First-principles data

transition-state theory on optB88-vdW//r²SCAN+rVV10 (no better than guessing on published processes) predicts that the initial uptake of MoCl5 with no inhibitor on bare Mo(110) versus bare amorphous Al2O3 (precursor gas at 10 Pa) (remark: r2SCAN+rVV10 missed its lab check on sticking probabilities; first steps on ideal surfaces, not a film's selectivity; one patch of a glass that a learned potential made; this approach missed its lab check on selectivity; uptake on Mo(110) may be too high; uptake on bare Al2O3 may be too high) has a log10 of the uptake rate on Mo(110) over that on bare Al2O3 (250 °C) of 0.0, a log10 of the uptake rate on Mo(110) over that on bare Al2O3 (400 °C) of 0.0 and a log10 of the uptake rate on Mo(110) over that on bare Al2O3 (550 °C) of 0.3.